DFT results

crystal, functional, interatomic distance from scandium to the nitrogen atom of the leaving ligand in the reactant [Å], total Wiberg-Mayer bond order to the leaving ligand, relaxed force constant of the breaking bond [N/m], Bader charge of the leaving ligand in the reactant [e], non-ZPE-corrected dissociation energy to fragments in their unrelaxed geometries [kJ/mol]
gas-phase reaction ScCl2(NH2) → ScCl2 + NH2, PBE0-D3(BJ), 1.941, 1.10, 314, -0.58, 428